First-principles data

crystal  symmetry  functional  remark  electron band mass [m0]
Lu2Ga2SiGe3O14  C2/m  DFT-PBEsol  -  0.29
Fr2YInI6  Fm-3m  SOGGA11  -  0.91
CsNaMg2SbAs  Imm2  DFT (LDA)  -  0.13
Mg6SnO8  Fm-3m  MS1  -  0.35
Ba4SbI4Cl  Immm  DFT-PBEsol  -  0.44
LiSrSb  P4/nmm  SOGGA  doubtful  0.13
Cs2RbTlPd2S4  Cm  HSEsol  -  1.17
aluminium vanadate (AlVO4)  Cmcm  AM05  -  3.32
Ba2ZnO2Cl2  C2/m  DFT-r2SCAN  -  0.47
CuZnHgBTe4  I-4  MS1  -  0.07
MgSc2GeO6  R3  DFT-PBEsol  -  0.78
CaCu2SiTe4  I-42m  DFT (LDA)  -  0.56
PbB2ZrO6  R-3  DFT (LDA)  doubtful  0.79
CaPS3  R-3  SG4  -  0.96
PbZn3Se2Te2  R3m  DFT-HSE06  -  0.55
CaAsO2Cl  P21/m  DFT-r2SCAN  -  0.78
B5N3PAs  Imm2  DFT-r2SCAN  -  0.34
lead orthosilicate (Pb2SiO4)  I4/mmm  DFT-HSE06  -  0.33
Sr3Ca5N4F4  Cm  DFT-PBEsol  -  0.37
Zn2Si2PSb3  C2  DFT-PBEsol  doubtful  0.18
CaSrICl3  R3m  DFT (LDA)  -  0.37
Ba2CdAl2O6  C2/m  PBEsol+D3(BJ)  -  0.34
NaLiSeO4  I-4  MS-B86bl  -  0.75
ScPOTeSe2  P1  DFT-r2SCAN  -  1.00